Calculations on monolayer In2SeTe2 in the α-In2Se3 structure with atomic sequence Te–In–Se–In–Te from bottom to top (homogeneous switching at fixed lattice constants, s = 0 with the fourfold metal on the lower side and the sixfold on the upper, s the path length over all atoms) with r²SCAN+rVV10 (remark: not checked against measurements) yield an energy relative to the start at s = 2.03 Å of 101.8 meV per 5-atom cell and an energy relative to the start at s = 2.34 Å of 104.4 meV per 5-atom cell.